Simulation summary

Within TM, a (10$\bar{1}$1) slab of Sn$_{12}$CuAu$_6$ (R$\bar{3}$) (7.7 Å thick) is found to have a vacuum work function of 4.19 eV.
A (100) slab of GaPt$_2$Sc$_2$ (Immm) (8.5 Å thick) was studied in DFT-r2SCAN, where its vacuum work function equals 4.19 eV.
A (100) slab of Al$_3$Ca$_2$ (Fdd2) (7.6 Å thick) was studied in r2SCAN+D4, where its vacuum work function equals 3.04 eV.
Within WC, a (110) slab of Pt$_2$YLa (Amm2) (10.2 Å thick) is found to have a vacuum work function of 3.14 eV.
A (100) slab of Pd$_2$SrSb (Pnma) (11.6 Å thick) was studied in DFT-HSE06, where its vacuum work function equals 4.14 eV.
Within DFT-PBEsol, a (010) slab of RuSr$_2$KO$_5$ (Immm) (9.1 Å thick) (remark: not the ground state; doubtful) is found to have a vacuum work function of 4.09 eV.
Within DFT-HSE06, the (001) surface of Nb2W (I4/mmm) (4.9 Å film) is found to have a vacuum work function of 3.40 eV.
Within DFT (LDA), a slab cut parallel to the (100) plane of Zn$_6$Ir$_3$Mg$_2$ (thickness t ≈ 9 Å (ordered-cell indices), In substitution at the outermost Mg sites) is found to have a vacuum work function of 4.16 eV.
Within TM, a (11$\bar{2}$0) slab of RhNaSe$_2$ (R$\bar{3}$m) (9.4 Å thick) is found to have a vacuum work function of 4.32 eV.
Within DFT-PBEsol, the (10-10) surface of MgRh3In2 (P-3m1) (7.7 Å film) is found to have a vacuum work function of 4.44 eV.
A (010) film of Zr3Pt3ZnAl2 (about 12 Å thick ({10-10} on the underlying hexagonal axes), with Cu for the outermost Pt) was studied in DFT-PBEsol, where its vacuum work function equals 3.84 eV.
Within DFT-HSE06, a (010) slab of In$_3$ZrHf$_2$ (Cmmm) (19.7 Å thick) is found to have a vacuum work function of 3.94 eV.